According to rVV10, InSbGeTe4 (R3m) (+2% biaxial strain in the (0001) plane, other dimensions held) has a ΔE vs. the undeformed cell of 7.135 meV/atom and an average in-plane normal stress (+ tensile, − compressive) of 1.716 GPa.
According to DFT-PBEsol, Be$_{5}$MgS$_{2}$Te$_{4}$ (P3m1, #156) (uniaxially strained by +3% along [0001], zero transverse strain) has a ΔE vs. the undeformed cell of 7.851 meV/atom and a uniaxial stress (tension positive) of 3.920 GPa.
At the DFT-PBEsol level, AuRbCsCl (R3m, #160) shows a low-frequency dielectric constant of 6.3.
At the PET-MAD-S 1.6 (machine-learned potential) level, ordered W$_{0.5}$Mo$_{0.5}$ (R3, #146) shows an average volume per atom of 16.0 Å³/atom.
According to DFT-PBEsol, ordered Sr$_{0.5}$Ca$_{0.5}$AgNiSi$_{2}$ (C222, #21) has a Θ$_{D}$ (elastic) of 377.7 K.
According to MACE-MPA-0 (machine-learned potential), Li2TlAsTe4 (I-42m) has an E$_{f}$ of -0.40 eV/atom.
At the DFT (r2SCAN) level, Al$_{2}$VF$_{4}$ (I4/mmm, #139) shows a net spin moment of 0.33 μB per atom.
At the DFT (r2SCAN) level, ScLaO$_{3}$ (R3c, #161) shows an E$_{f}$ of -3.86 eV/atom.
According to MACE-MPA-0 (machine-learned potential), CaZrSiGeO7 (P1) (remark: doubtful: the cell and its end members may not have kept one structure) has an E$_{mix}$ (ref. CaZrSi$_{2}$O$_{7}$ and CaZrGe$_{2}$O$_{7}$, both C2) of -0.116 meV/atom.
According to DFT (r2SCAN), Cs2SrFeO6 (Fm-3m) (remark: not the ground state; doubtful; without LO-TO splitting) has a highest optical phonon frequency at Γ of 646 cm⁻¹.
At the r²SCAN+rVV10 level, Nb$_{2}$ZrTe$_{6}$ (P$\bar{3}$1m, #162) (keeping the ZrTi$_{2}$Te$_{6}$ lattice) shows a density of states within about 0.2 eV of the Fermi energy of 0.670 states/eV per atom.
According to hybrid DFT (HSE06), Y2NiZnC (P4/mmm) has an average volume per atom of 18.1 Å³/atom.
According to r²SCAN+D4, AgSeO3 (P2_1/m) has an average volume per atom of 12.2 Å³/atom.
At the DFT (r2SCAN) level, TiTaWMo (Pm) shows a density of states within about 0.2 eV of the Fermi energy of 0.954 states/eV per atom, a mean Fermi velocity ⟨v$_{F}$⟩ of 4.124 10⁵ m/s, an orientationally averaged unscreened plasma frequency of 6.009 eV and a bulk resistivity × MFP, directional mean of 7.125 10⁻¹⁶ Ω m².
According to hybrid DFT (HSE06), Hf3TiC2N2 (P4/mmm) has an E$_{f}$ of -1.45 eV/atom.
According to PET-OMat-S (machine-learned potential), HfMgSe$_{3}$ (R$\bar{3}$, #148) has a G$_{H}$ of 25.21 GPa, a modulus of elasticity (Hill average) of 66.30 GPa, an elastic stiffness c11 of 96.14 GPa, an elastic stiffness c12 of 45.82 GPa, an elastic stiffness c13 of 40.00 GPa and an elastic stiffness c33 of 94.14 GPa.
According to DFT (r2SCAN), NbW$_{2}$ (Cmcm, #63) (+1.2% equibiaxial strain in (100)) has a longest Nb–neighbour distance in the first coordination sphere of 2.835 angstrom and a lattice strain perpendicular to the (100) planes of -0.851 %.
At the AM05+U+SOC level, GaGd$_{3}$O$_{6}$ (R3, #146) shows a largest atomic spin magnetic moment of 6.826 Bohr magnetons and a magnitude of the largest atomic orbital magnetic moment of 0.009 Bohr magnetons.
According to PET-OMAD-S (machine-learned potential), Cu$_{2}$Au$_{3}$Zr$_{3}$ (P$\bar{6}$2m, #189) (remark: without LO-TO splitting) has a highest optical phonon frequency at Γ of 234 cm⁻¹.
At the rVV10 level, TiMnTe4 (P-3m1) (at 0.5 GPa) shows a lowest optical phonon frequency at Γ (imaginary shown as negative) of 26.70 cm⁻¹.
At the DFT (r2SCAN) level, ordered Cs$_{1.5}$Rb$_{0.5}$S (P$\bar{4}$m2, #115) (external pressure of 1.5 GPa) shows a lowest optical phonon frequency at Γ (imaginary shown as negative) of 46.44 cm⁻¹, an average ε$_{∞}$ of 3.332, a direction-averaged n(0) of 1.825 and a double refraction (n$_{e}$ − n$_{o}$) of 0.000.
According to DFT (r2SCAN), RuHf$_{3}$N$_{4}$ (Cmmm, #65) (keeping the Hf$_{3}$TiN$_{4}$ lattice) has a ⟨d$_{NN}$⟩ of 2.215 angstrom and an average of the 6 shortest interatomic distances from the Ru site of 2.269 angstrom.
At the PET-MAD-S 1.6 (machine-learned potential) level, Sb$_{2}$AlAs$_{3}$ (P$\bar{3}$m1, #164) shows a lowest optical phonon frequency at Γ (imaginary shown as negative) of -89.41 cm⁻¹.
According to OFR2, MoV (Fd$\bar{3}$m, #227) has an E$_{f}$ of -0.11 eV/atom.